DFT-PBEsol run on Ru-Ni-Al compound RuNiAl2 (space group P4/mmm) finished: a-axis length = 2.971 Å, length of lattice vector c = 5.675 Å, crystallographic density Dx = 7.084 g/cc, average nearest-neighbour interatomic distance = 2.534 Å, shortest nearest-neighbor distance = 2.533 Å
DFT-PBEsol run on AlBN2 (space group P3m1), Ge substituting for Al, 1 in 9 finished: a-axis length = 2.843 Å, length of lattice vector c = 4.713 Å, doped-site bond distance d_avg, averaged over the 4 nearest neighbours = 1.852 Å, volume change per atom = 0.473 %